Simulation summary

Within r2SCAN meta-GGA, CeMgAg in P-62m is found to have a mass density of 5.89 g/cm³, an E_hull (compound itself excluded from the hull) of -27 meV/atom, an atomization energy per atom of 3.05 eV per atom and a DOS at the Fermi level of 0.87 per eV per atom.
Within r2SCAN meta-GGA, Sc2PdGe in #225 is found to have a mass density of 6.08 g/cm³, an E_hull (compound itself excluded from the hull) of 82 meV/atom and a DOS at the Fermi level of 0.55 per eV per atom.
LiGdCl4 in #88 was studied in r2SCAN+rVV10, where its mass density equals 3.75 g/cm³, its E_hull (compound itself excluded from the hull) equals 10 meV/atom and its atomization energy per atom equals 4.35 eV per atom.
Within r2SCAN meta-GGA, Ca3Ge3V2O12 in Ia-3d is found to have a mass density of 4.48 g/cm³, an E_hull (compound itself excluded from the hull) of -40 meV/atom and an atomization energy per atom of 5.68 eV per atom.
Sr3P4 in #43 was studied in r2SCAN+rVV10, where its mass density equals 3.56 g/cm³, its E_hull (compound itself excluded from the hull) equals -21 meV/atom and its atomization energy per atom equals 4.02 eV per atom.
Experiment gives K2ZnO2 (Ibam) a density of 3.36 g/cm³ (orthorhombic). K2ZnO2 in #72 was studied in r2SCAN meta-GGA, where its mass density equals 3.49 g/cm³, its E_hull (compound itself excluded from the hull) equals -18 meV/atom and its atomization energy per atom equals 3.25 eV per atom.
Ga3AlN4 in #6 was studied in r2SCAN meta-GGA, where its mass density equals 5.45 g/cm³, its E_hull (compound itself excluded from the hull) equals 4 meV/atom and its atomization energy per atom equals 4.80 eV per atom.
Mg2GeSiP4 in I-4 was studied in r2SCAN meta-GGA, where its mass density equals 2.65 g/cm³, its E_hull (compound itself excluded from the hull) equals 2 meV/atom and its atomization energy per atom equals 3.66 eV per atom.
Within r2SCAN meta-GGA, CoRu3 in #187 is found to have a mass density of 11.62 g/cm³, an E_hull (compound itself excluded from the hull) of 108 meV/atom, an atomization energy per atom of 5.80 eV per atom and a DOS at the Fermi level of 0.81 per eV per atom.
ScIn(BO3)2 in R-3 was studied in r2SCAN meta-GGA, where its mass density equals 4.49 g/cm³, its E_hull (compound itself excluded from the hull) equals -3 meV/atom and its atomization energy per atom equals 6.37 eV per atom.
In the lab, PtSi (Pnma) shows a density of 12.4 g/cm³ (orthorhombic, 298 K). MnP-type platinum monosilicide was studied in r2SCAN meta-GGA, where its mass density equals 12.29 g/cm³, its E_hull (compound itself excluded from the hull) equals -33 meV/atom, its atomization energy per atom equals 5.85 eV per atom and its DOS at the Fermi level equals 0.22 per eV per atom.
Within r2SCAN meta-GGA, HfNb2Mo in #225 is found to have a mass density of 10.60 g/cm³, an E_hull (compound itself excluded from the hull) of 132 meV/atom, an atomization energy per atom of 6.16 eV per atom and a DOS at the Fermi level of 1.43 per eV per atom.
Hf2Fe3Si in P63/mmc was studied in r2SCAN meta-GGA, where its mass density equals 10.84 g/cm³, its E_hull (compound itself excluded from the hull) equals -15 meV/atom, its atomization energy per atom equals 5.75 eV per atom and its DOS at the Fermi level equals 0.34 per eV per atom.
CaIrB in #62 was studied in r2SCAN meta-GGA, where its mass density equals 7.19 g/cm³, its E_hull (compound itself excluded from the hull) equals 145 meV/atom, its atomization energy per atom equals 5.64 eV per atom and its DOS at the Fermi level equals 0.44 per eV per atom.
Within r2SCAN+U, NiPdF6 in R-3 is found to have a mass density of 4.94 g/cm³ and an E_hull (compound itself excluded from the hull) of -74 meV/atom.
Ga4Sb3P in P-43m was studied in r2SCAN+rVV10, where its mass density equals 5.36 g/cm³, its E_hull (compound itself excluded from the hull) equals 51 meV/atom and its atomization energy per atom equals 3.24 eV per atom.